Calculated properties

r2SCAN+U predicts that K2HgPu3O12 (space group P-1) has an energy above the convex hull of 100 meV/atom and a ρ_calc of 6.34 g/cm3.